Compound; Space group; System; Functional; Remark; Result
Ba2PdGa7; P4mm; -; DFT (r2SCAN); -; bulk modulus 58 GPa
Hf2Zr3N4; P-3m1; (10-12) surface; DFT (r2SCAN); -; work function 2.84 eV
YbVO3; P-1; -; r2SCAN+U; -; "density 8.25 g/cm³; energy above competing phases -44 meV/atom; states at Fermi level 0.62 per eV per atom"
tetragonal EuMnSbF; P4/nmm; -; DFT (r2SCAN); without scattering by spins; "lattice thermal conductivity along a at 300 K by the Boltzmann equation in r2SCAN 4.14 W/(m K); lattice thermal conductivity along b at 300 K by the Boltzmann equation in r2SCAN 4.14 W/(m K); lattice thermal conductivity along c at 300 K by the Boltzmann equation in r2SCAN 2.96 W/(m K); mean lattice thermal conductivity with one isotope of each element at 300 K by the Boltzmann equation in r2SCAN 3.76 W/(m K); lattice thermal conductivity in its best direction at 300 K by the Boltzmann equation in r2SCAN 4.14 W/(m K)"
Ta2CrB2; P4/mbm; -; DFT (r2SCAN); -; "density 12.82 g/cm³; energy above competing phases -21 meV/atom; cohesive energy 7.08 eV/atom; states at Fermi level 0.27 per eV per atom"
monoclinic Ca3CoNb2O9; P2_1/c; -; DFT (r2SCAN); -; bulk modulus 159 GPa
orthorhombic Nd3AsSe2; Immm; temperature: 1200; PET-OMat, by classical dynamics; -; mean linear thermal expansion from 300 K to 1200 K in dynamics under a universal potential 14.0 10⁻⁶/K
monoclinic SrAlF5; P2_1/c; -; r2SCAN+rVV10; -; bulk modulus 76 GPa
rhombohedral Ti2CN; R-3m; -; DFT (r2SCAN); -; magnetic moment 0.00 μB/atom
orthorhombic CsLaHgTe3; Cmcm; -; hybrid DFT (HSE06); -; "theoretical least direct gap 1.83 eV; theoretical band gap with spin-orbit coupling 1.58 eV"
Ba2CaRhV2F14; C2/c; -; r2SCAN+U; -; "shear modulus 28 GPa; Young's modulus 72 GPa"
tetragonal Ba2CuScO4; P4/mmm; -; DFT (r2SCAN); -; electronic permittivity by r2SCAN 4.45
(201)-oriented triclinic Pd4Cu5Al surface; P-1; -; DFT (r2SCAN); -; work function 4.81 eV
BaCaGe; Pnma; -; HSE06 with spin-orbit coupling where it matters, averaged at 300 K, over all directions; -; mean hole mass in HSE06 1.16 mₑ
tetragonal MgNbPd6; P4/mmm; -; DFT (r2SCAN); -; magnetic moment 0.00 μB/atom
inverse spinel MgIn2S4; Imma; -; TASK; -; theoretical excess of the least direct gap over the band gap in TASK 0.02 eV